First-principles data

Pm-3m TmTl(110) on an Im-3m Ta(110) substrate was studied in r2SCAN+rVV10, where its work of separation equals 3.01 J/m², its shortest distance across equals 2.97 Å and its contact potential equals -1.11 eV.